formula & symmetry & case & method & softest optical mode frequency at q = 0 (negative if unstable) [cm-1] \\
\hline
alpha-GeTe & R3m & +1.5% biaxial strain in the (0001) plane & PET-OMAD-S (machine-learned potential) & 48.14 \\